Calculated properties

rhenium (Re) (P6₃/mmc), freestanding NW (wire axis ∥ [10-10], D = 0.56 nm), 8 atoms per unit cell, T = 300 K, transport along the wire axis by DFT (r2SCAN) (remark: not checked against measurements) -> G_ball 4.32 G₀, G_ballistic/A 1.36 ×10¹⁵ S/m², ratio of ballistic conductance per cross-sectional area to that of the bulk 1.22, CRTA conductivity divided by the bulk value at identical τ 0.785
Pd₂Al₃ (P-3m1), freestanding NW (wire axis ∥ [10-10], D = 1.03 nm), wire stoichiometry Al₂₂Pd₁₆, 38 atoms in the 1D unit cell, temperature 300 K, axial current flow by DFT (r2SCAN) (remark: not checked against measurements) -> ballistic conductance at E − EF = -0.2 eV 5.09 G₀, ballistic conductance at E − EF = -0.1 eV 2.71 G₀, ballistic conductance at E − EF = +0.1 eV 3.90 G₀, ballistic conductance at E − EF = +0.2 eV 4.37 G₀